Computed values

With r2SCAN-D4//ωB97X-D3(BJ), we obtain for the initial complex formed between IrH(CO)3 and CH3CH2I in the gas phase before the oxidative-addition step that yields IrH(C2H5)I(CO)3 (in the singlet electronic state) (remark: not checked against measurements) an enthalpy at 298 K relative to the separated reactants of -42.4 kJ/mol.

Calculations on the pre-reaction complex of the gas-phase ligand exchange TiH3I + SiH4 → TiH4 + SiH3I (in the singlet electronic state) with PBE0-D3(BJ)//ωB97X-D3(BJ) (remark: not checked against measurements) yield an enthalpy at 298 K relative to the separated reactants of -52.6 kJ/mol.

Calculations on the pre-reaction complex of the gas-phase protolysis PtF6 + (CH3)2NNH2 → Pt(CH3N(CH3)NH)F5 + HF (spin triplet) with r2SCAN-D4//ωB97X-D3(BJ) (remark: not checked against measurements; strong spin-orbit coupling is left out) yield an enthalpy at 298 K relative to the separated reactants of -300.9 kJ/mol.

With PBE0-D3(BJ)//ωB97X-D3(BJ), we obtain for the product-side complex of the gas-phase protolysis PtF6 + HN(CH3)2 = Pt(N(CH3)2)F5 + HF (spin triplet) (remark: not checked against measurements; strong spin-orbit coupling is left out) an enthalpy at 298 K relative to the separated reactants of -322.6 kJ/mol.

Calculations on the Mo(C2H5)I3···Zn(C2H5)I product complex formed by gas-phase ligand exchange between MoI4 and Zn(C2H5)2 (spin triplet) with PW6B95-D3(BJ)//ωB97X-D3(BJ) (remark: not checked against measurements) yield an enthalpy at 298 K relative to the separated reactants of -142.8 kJ/mol.

With ωB97M-V//ωB97X-D3(BJ), we obtain for the product complex of the gas-phase protolysis Ni(CH2CHCH2)Cp + CH3SH → Ni(CH2CHCH2)(CH3S) + CpH (in the singlet electronic state) (remark: not checked against measurements) an enthalpy at 298 K relative to the separated reactants of 10.5 kJ/mol.

With ωB97M-V//ωB97X-D3(BJ), we obtain for the reactant complex of the gas-phase oxidative addition Rh(acac)(cod) + CH3OH → RhH(CH3O)(acac)(cod) (singlet; acac: acetylacetonate, cod: 1,5-cyclooctadiene) (remark: not checked against measurements) an enthalpy at 298 K relative to the separated reactants of -28.9 kJ/mol.

With r2SCAN-D4//ωB97X-D3(BJ), we obtain for the reactant complex of the gas-phase protolysis CuI + (CH3)3CNH2 → Cu((CH3)3CNH) + HI (in the singlet electronic state) (remark: not checked against measurements) an enthalpy at 298 K relative to the separated reactants of -187.9 kJ/mol.

With PW6B95-D3(BJ)//ωB97X-D3(BJ), we obtain for the pre-reaction complex of the gas-phase ligand exchange ZrHCl3 + BH3 → ZrH2Cl2 + BH2Cl (in the singlet electronic state) (remark: not checked against measurements) an enthalpy at 298 K relative to the separated reactants of -221.5 kJ/mol.

With r2SCAN-D4//ωB97X-D3(BJ), we obtain for the reactant complex of the gas-phase protolysis SiF2(OH)2 + H2O → SiF(OH)3 + HF (singlet) (remark: not checked against measurements) an enthalpy at 298 K relative to the separated reactants of -32.5 kJ/mol.

Calculations on the product adduct of the vapor-phase abstraction step ReF6 + CH3 → ReF5 + CH3F (spin triplet) with PW6B95-D3(BJ)//ωB97X-D3(BJ) (ωB97X-V for some structures) (remark: not checked against measurements; strong spin-orbit coupling is left out) yield an enthalpy at 298 K relative to the separated reactants of -161.7 kJ/mol.

With PW6B95-D3(BJ)//ωB97X-D3(BJ) (ωB97X-V for some structures), we obtain for the MoO2(C2H5)2···Zn(C2H5)Cl product complex formed by gas-phase ligand exchange between MoO2(C2H5)Cl and Zn(C2H5)2 (in the singlet electronic state) (remark: not checked against measurements) an enthalpy at 298 K relative to the separated reactants of -108.1 kJ/mol.

Calculations on the product complex of the gas-phase ligand exchange Co(acac)2 + SiH(CH3)3 → CoH(acac) + Si(CH3)3(OC(CH3)(CHC(CH3)(O))) (quartet; acac: acetylacetonate) with ωB97M-V//ωB97X-D3(BJ) (remark: not checked against measurements) yield an enthalpy at 298 K relative to the separated reactants of 46.9 kJ/mol.

Calculations on an intermediate of the gas-phase ligand exchange IrCl(CO)3 + Si2H6 → IrH(CO)3 + SiH3SiH2Cl (singlet, whose only reacting bonds are the old Ir-Cl and the new Ir-H) with r2SCAN-D4//ωB97X-D3(BJ) (remark: not checked against measurements) yield an enthalpy at 298 K relative to the separated reactants of -55.4 kJ/mol.

With ωB97M-V//ωB97X-D3(BJ), we obtain for the reactant complex of the gas-phase abstraction Ta(CH3O)5 + CH3 → Ta(CH3O)4(HCHO) + CH4 (doublet) (remark: not checked against measurements) an enthalpy at 298 K relative to the separated reactants of -7.2 kJ/mol.

With r2SCAN-D4//ωB97X-D3(BJ), we obtain for the reactant complex of the gas-phase protolysis NbH3Cp2 + HCOOH → NbH2(HCOO)Cp2 + H2 (singlet) (remark: not checked against measurements) an enthalpy at 298 K relative to the separated reactants of -38.7 kJ/mol.